1. ErZrBi (space group P4/nmm): HSE06 net moment 0.76 μB/atom